Simulation summary

[rev-vdW-DF2] surface reaction SiH2OH_ads → SiH2_ads + OH_ads over Mo(111): oxygen-silicon distance in the activated complex (bond being broken) = 2.56 Å, transition-state imaginary-mode wavenumber with immobile slab atoms, sign dropped = 155 cm⁻¹, net Bader charge of the adsorbate at the transition state = -0.94 e, ZPE difference between transition state and initial state = -0.08 eV